At the MS-B86bl level, substitutional Au on the Zn site (Au_Zn) (site 3 of 5) in Be5Zn5S8Te2 [Cm, monoclinic] (1 of 10 replaced) (remark: doubtful: it includes the strain energy of another functional's geometry) shows a substitution energy of 2.03 eV.

According to r²SCAN, substitutional As on the In site (As_In) in Pd3In [Pm-3m, cubic] (1 of 8 replaced) has a substitution energy of 0.98 eV.

At the rev-vdW-DF2 level, substitutional Sb on the Te site (Sb_Te) in Hg3STe2 [C2, monoclinic] (1 of 8 replaced) (remark: doubtful: it includes the strain energy of another functional's geometry) shows a substitution energy of 0.70 eV.

According to mBEEF, Ag substituting for Cu in Cu2In2S3Te [C2] (1 in 8) (remark: doubtful: it includes the strain energy of another functional's geometry) has a substitution energy of 0.14 eV.

According to r2SCAN+D3(BJ), substitutional Mg on the Ta site (Mg_Ta) (site 3 of 3) in TaSe2 [P-6m2, hexagonal] (1 of 16 replaced) (remark: doubtful: the cells may differ in a second way, such as a distortion that only some of them made, so their differences needn't come from the stated change) has a substitution energy of 1.35 eV.

According to AM05, substitutional Hf on the Cu site (Hf_Cu) in La2Cu2O5 [Pbam, orthorhombic] (1 of 8 replaced) (remark: doubtful: it includes the strain energy of another functional's geometry) has a substitution energy of -6.70 eV.

According to DFT-LDA, substitutional Sb on the As site (Sb_As) (site 6 of 8) in InAl3B4As8 [Cm, monoclinic] (1 of 24 replaced) (remark: doubtful: it includes the strain energy of another functional's geometry) has a substitution energy of 0.15 eV.

At the GGA-PBEsol level, Ni substituting for Rh in RhPt2 [I4/mmm] (1 in 9) shows a substitution energy of -0.13 eV.

According to HSE, substitutional Co on the Fe site (Co_Fe) (4-fold site) in beta-H3Fe2O3Cl (1 of 8 replaced) (remark: doubtful: it includes the strain energy of another functional's geometry) has a substitution energy of -0.03 eV.

At the PET-OMat-S (machine-learned potential) level, substitutional As on the Si site (As_Si) in Fe5Si [P4/mmm, tetragonal] (1 of 4 replaced) shows a substitution energy of 1.22 eV.

According to r²SCAN, substitutional As on the P site (As_P) (site 1 of 2) in Ba3In2P4 [C2/c, monoclinic] (1 of 16 replaced) has a substitution energy of -0.19 eV.

According to BLYP, substitutional Ru on the W site (Ru_W) (4-fold site) in La2W3O12 [C2/c, monoclinic] (1 of 6 replaced) (remark: doubtful: it includes the strain energy of another functional's geometry) has a substitution energy of 6.43 eV.